Calculated properties

| Formula | Symmetry | System | Theory | Remark | Result |
|---|---|---|---|---|---|
| IrCuZn6 | Pmm2 | - | HSE06 hybrid DFT | - | density of electronic states g(E) within roughly 0.4 eV on either side of the Fermi level 0.238 states/eV per atom |
| SrCoRuGe2 | I-4m2 | neutral Co vacancy, 25-atom cell | HSE06 hybrid DFT | - | density of electronic states g(E) within roughly 0.4 eV on either side of the Fermi level 0.388 states/eV per atom |
| ScMn4Al8 | C2/m | - | optPBE-vdW | - | density of electronic states g(E) within roughly 0.4 eV on either side of the Fermi level 0.702 states/eV per atom |
| Mg4Ru2IrAu | C2/m | - | SCAN | doubtful: the average over energy may be far from the value at the Fermi level itself, and can even change the other way | density of electronic states g(E) within roughly 0.4 eV on either side of the Fermi level 0.933 states/eV per atom |
| LaCo4Si | Cmmm | - | DFT (PBEsol) | - | density of electronic states g(E) within roughly 0.4 eV on either side of the Fermi level 1.445 states/eV per atom; spin polarization near E_F -56.10 %; maximum spin magnetic moment on a single atom 0.879 μ_B |
| TiCu5 | F-43m | - | TM | - | density of electronic states g(E) within roughly 0.4 eV on either side of the Fermi level 0.591 states/eV per atom |
| Mn2Fe3Ga3 | Pmmm | - | r2SCAN meta-GGA | - | density of electronic states g(E) within roughly 0.4 eV on either side of the Fermi level 0.558 states/eV per atom; spin polarization near E_F -28.13 %; maximum spin magnetic moment on a single atom 3.202 μ_B |
| SrPtNiGa2 | P4/nmm | neutral Ni vacancy, 30-atom cell | r2SCAN+rVV10 | - | density of electronic states g(E) within roughly 0.4 eV on either side of the Fermi level 0.474 states/eV per atom |
| CsYbS2 | P63/mmc | Se substituting for S, 1 in 16 | HSEsol | - | density of electronic states g(E) within roughly 0.4 eV on either side of the Fermi level 0.632 states/eV per atom |
| VSn4S3Se7 | P3m1 | Bi substituting for Sn (site 2 of 4), 1 in 12 | r2SCAN+D3(BJ) | - | density of electronic states g(E) within roughly 0.4 eV on either side of the Fermi level 0.304 states/eV per atom; spin polarization near E_F 44.00 %; maximum spin magnetic moment on a single atom 1.716 μ_B |
| PdInPb | Ima2 | - | OFR2 | - | density of electronic states g(E) within roughly 0.4 eV on either side of the Fermi level 0.381 states/eV per atom; mixing energy relative to PdIn2 and PdPb2 in the I4/mcm structure 1.716 meV atom⁻¹ |
| Pb2Sn3HgTe6 | P-1 | point defect V(Te)× (next to 2 Hg, 1 Pb and 3 Sn), 36-atom supercell | DFT (PBEsol) | - | density of electronic states g(E) within roughly 0.4 eV on either side of the Fermi level 0.308 states/eV per atom |
| Sr4Au6AlGa | Fmm2 | - | r2SCAN meta-GGA | - | density of electronic states g(E) within roughly 0.4 eV on either side of the Fermi level 0.507 states/eV per atom |
| TiCrC2 | P63/mmc | point defect Si(C), substituted fraction x = 1/16 | r2SCAN+rVV10 | - | density of electronic states g(E) within roughly 0.4 eV on either side of the Fermi level 0.327 states/eV per atom |
| MgPt5Ga | P4/mmm | point defect B(i)×, 28-atom supercell | r2SCAN meta-GGA | - | density of electronic states g(E) within roughly 0.4 eV on either side of the Fermi level 0.601 states/eV per atom |
| Hf4NbCN4 | R3m | point defect V(Hf)× (site 1 of 4), 30-atom supercell | DFT (PBEsol) | doubtful: it relaxed to a cell whose proportions differ from the given one's by over 8% | density of electronic states g(E) within roughly 0.4 eV on either side of the Fermi level 0.247 states/eV per atom |
| 1T-TaS2 | - | - | vdW-DF-cx | - | density of electronic states g(E) within roughly 0.4 eV on either side of the Fermi level 0.471 states/eV per atom |
| Ta4ZnGaC2 | P-6m2 | Cd substituting for Ga, 1 in 4 | DFT-LDA | - | density of electronic states g(E) within roughly 0.4 eV on either side of the Fermi level 0.355 states/eV per atom |
| delta-WN | P-6m2 | - | DFT-LDA | - | density of electronic states g(E) within roughly 0.4 eV on either side of the Fermi level 0.516 states/eV per atom |
| MoRh2 | Cmcm | neutral Rh vacancy (next to 4 Mo and 8 Rh), 36-atom cell | OFR2 | - | density of electronic states g(E) within roughly 0.4 eV on either side of the Fermi level 0.822 states/eV per atom |
| CaInGe | P63/mmc | - | HSE06 hybrid DFT | - | density of electronic states g(E) within roughly 0.4 eV on either side of the Fermi level 0.160 states/eV per atom |
| NbReS4 | P-1 | - | MVS | - | density of electronic states g(E) within roughly 0.4 eV on either side of the Fermi level 0.276 states/eV per atom |
| Y2Ni4ZnAs3 | P-4m2 | - | TASK | - | density of electronic states g(E) within roughly 0.4 eV on either side of the Fermi level 0.496 states/eV per atom |
| RhSn2 | I4/mcm | point defect Hf(Rh), substituted fraction x = 1/8 | r2SCAN meta-GGA | - | density of electronic states g(E) within roughly 0.4 eV on either side of the Fermi level 0.389 states/eV per atom |
| Hf3CN2 | P4/mmm | neutral N vacancy (site 2 of 3), 48-atom cell | r2SCAN meta-GGA | - | density of electronic states g(E) within roughly 0.4 eV on either side of the Fermi level 0.243 states/eV per atom |
| Ti2Pt2S3Se5 | Pm | P substituting for S (site 3 of 3), 1 in 6 | OFR2 | - | density of electronic states g(E) within roughly 0.4 eV on either side of the Fermi level 0.328 states/eV per atom |
| RuSn2 | I4/mcm | point defect In(Sn), substituted fraction x = 1/16 | BEEF-vdW | - | density of electronic states g(E) within roughly 0.4 eV on either side of the Fermi level 0.681 states/eV per atom |
| Zr3Ti3C2N4 | Pmm2 | - | rMS-RPBEl | - | density of electronic states g(E) within roughly 0.4 eV on either side of the Fermi level 0.325 states/eV per atom |
| PtCu3 | Pm-3m | point defect Er(Pt), substituted fraction x = 1/8 | r2SCAN meta-GGA | - | density of electronic states g(E) within roughly 0.4 eV on either side of the Fermi level 0.467 states/eV per atom; spin polarization near E_F -25.40 %; net spin magnetization integrated over the cell 2.893 μ_B; maximum spin magnetic moment on a single atom 2.736 μ_B |
| CoNi5 | Amm2 | Pd substituting for Ni (site 5 of 5), 1 in 30 | r2SCAN meta-GGA | - | density of electronic states g(E) within roughly 0.4 eV on either side of the Fermi level 1.245 states/eV per atom; spin polarization near E_F -76.46 %; net spin magnetization integrated over the cell 32.18 μ_B; maximum spin magnetic moment on a single atom 2.046 μ_B |
| Ca2Pt7CuP3 | I-4m2 | - | HSE06 hybrid DFT | - | density of electronic states g(E) within roughly 0.4 eV on either side of the Fermi level 0.303 states/eV per atom |
| Sc2C | P-3m1 | point defect N(C), substituted fraction x = 1/9 | DFT-LDA | - | density of electronic states g(E) within roughly 0.4 eV on either side of the Fermi level 0.884 states/eV per atom |